First-principles data

formula & space group & functional & remark & ΔH_f [eV per atom] \\
\hline
rhombohedral La-Y-Zn-Ga compound LaY3Zn3Ga & R3m, No. 160 & rVV10 & doubtful: it includes the strain energy of another functional's geometry & -0.41 \\
monoclinic scandium gallium aluminum nitride (Sc2GaAlN4) & C2/m, No. 12 & HSE & - & -1.34 \\
hexagonal AlC2Hf4Se & P-6m2, No. 187 & HSE & doubtful: it includes the strain energy of another functional's geometry & -1.04 \\
orthorhombic AlCu2Ga2NiSc2Zr & Amm2, No. 38 & LDA & doubtful: it includes the strain energy of another functional's geometry & -0.56 \\
rhombohedral potassium bismuth selenide (KBiSe2) & R3m, No. 160 & MACE-MPA-0 (machine-learned potential) & - & -0.80 \\
orthorhombic Br2ClZr & Cmcm, No. 63 & SCAN+rVV10 & - & -1.88 \\
trigonal ILaNiO6 & P312, No. 149 & LDA & doubtful: it includes the strain energy of another functional's geometry & -1.36 \\
CrMn2Ga & P4/mmm & r²SCAN & doubtful & -0.12 \\